Calculated properties

| Crystal | Symmetry | Method | Result |
|---|---|---|---|
| CdBr2 | R-3m | r²SCAN+rVV10 | rms thermal displacement of Cd atoms parallel to c at 298 K 0.184 Å; root mean square atomic displacement (Cd, ⊥ c, 298 K) 0.125 Å; rms thermal displacement of Br atoms parallel to c at 298 K 0.145 Å; root mean square atomic displacement (Br, ⊥ c, 298 K) 0.135 Å |
| Cu2UO10P2 | C2/m | r2SCAN meta-GGA | V/N 13.1 Å³ per atom |